{"compound": "β-Ga2O3", "space_group": "C2/m", "system": "F migration by the vacancy mechanism, path: the lowest for long-range travel along one line, on O's site, paired with a vacancy of O, charge +3", "method": "r2SCAN meta-GGA", "remark": "the pair may not be bound; a rival form or path lies close; not checked against measurements", "lowest principal value of the saddle's elastic dipole less the ground state's orientation average (positive if it expands the crystal) [eV]": -11.1, "middle principal value of the saddle's elastic dipole less the ground state's orientation average (positive if it expands the crystal) [eV]": 0.9, "highest principal value of the saddle's elastic dipole less the ground state's orientation average (positive if it expands the crystal) [eV]": 3.7}
{"compound": "ligand substitution [Ru(H2O)6]²⁺ + C2H2N3⁻ ⇄ [Ru(C2H2N3)(H2O)5]⁺ + H2O in aqueous medium", "system": "ligand, in any protonation state: 1,2,4-triazole", "method": "ωB97M-V/SMD//B3LYP-D4 with 12 explicit outer waters", "remark": "this method missed its lab check; the method's mean absolute error on like measurements is 1.8 log units; a structure keeps a stray imaginary mode", "log10 of the binding constant at 25 °C": 12.1, "standard Gibbs energy of reaction at 25 °C [kJ/mol]": -68.9}
{"compound": "gaseous MoCp(NH2)", "system": "name: amido(cyclopentadienyl)molybdenum", "method": "ωB97M-V without VV10//ωB97X-D3(BJ)", "dipole moment [D]": 0.64}
{"compound": "bare Mo(110)", "system": "reaction NMe2* → NMe* + CH3* (ligand's decomposition on a metal; following HNMe2 → NMe2* + H), 1.12 nm² cell", "method": "RPBE//r2SCAN+rVV10", "remark": "not checked against measurements", "reaction energy [eV]": -1.25, "reaction energy (to the product, at the best site found) [eV]": -1.40}
{"compound": "aqueous oxidation of the Si-H bond of Si(OSiH3)3-H (a cluster model of silicon's native oxide) by HO2⁻", "system": "3 further explicit waters, etchant at 1 mol/L, multistep oxidation", "method": "ωB97M-V/C-PCM//B3LYP-D4", "remark": "this method missed its lab check; probably too high, as this functional overestimates saddles with a long O-O bond", "Gibbs energy barrier at 25 °C (largest rise from the reactants or any minimum reached first) [kJ/mol]": 69.9, "log10 of the Eyring rate per bond in s⁻¹ (25 °C, 1 mol/L of etchant)": 0.5}
{"compound": "ZB GaAs", "system": "H interstitial next to an As vacancy, charge -1, spin 1/2, about C1 symmetry", "method": "r2SCAN on HSE06 geometries", "remark": "this charge is never the stable one", "net spin on all the As atoms [electrons]": 0.37, "net spin on all the Ga atoms [electrons]": 0.57, "net spin on all the H atoms [electrons]": 0.06}
{"compound": "HI(ads) on NiAl(110) with Al/Ni termination", "method": "optB88-vdW//rev-vdW-DF2", "remark": "the same calculation in rev-vdW-DF2 missed its lab check on binding energies; some starts fell apart, so it may be short-lived", "harmonic free energy of adsorption at 10 Pa (200 °C) [eV]": 0.56, "harmonic free energy of adsorption at 10 Pa (300 °C) [eV]": 0.76, "harmonic free energy of adsorption at 10 Pa (400 °C) [eV]": 0.96}
{"compound": "Ca_Hf at the 180° domain wall on (010) in polar orthorhombic Hf0.5Zr0.5O2 (space group Pca2_1)", "system": "with the tetragonal pattern reversed and the polar layers in register, which is locally Pbca, cations ordered in planes that alternate along c, charge -2, defect at (0, 0, 0) of the non-polar parent's cell, one defect per 53 Å² of wall, wall moving with oxygen crossing the cation plane", "method": "LDA on r2SCAN+rVV10 geometries", "remark": "not checked against measurements", "barrier for the same area of wall without the defect [eV]": 0.766}